| crystal | space group | system | method | remark | e²qQ/h of ⁷³Ge [MHz] | Voronoi spin population of the atom [electrons] |
|---|---|---|---|---|---|---|
| alpha-quartz GeO<sub>2</sub> | P3<sub>1</sub>21, #152 | Al<sub>Ge</sub>-Si<sub>Ge</sub> associate, charge 0, spin 1/2, about C1 symmetry, nucleus: Ge with 4 O at 1.72 to 1.82 Å, 1.82 Å from the atom with the most spin | DD-PBE0 on HSE06 geometries | HSE06, which gave the structure, may spread the hole too far | -41.5 | -0.008 |